Compound	Space group	Functional	Resistivity from phonons at 300 K (in the basal plane) [μΩ cm]	Resistivity from phonons at 300 K (along c) [μΩ cm]	Electron-phonon coupling constant λ	Electrons' mean free path at 300 K [nm]
tetragonal Mg2Rh4GaSi	P4/mmm	DFT (r2SCAN)	3.857	4.028	0.069	53.71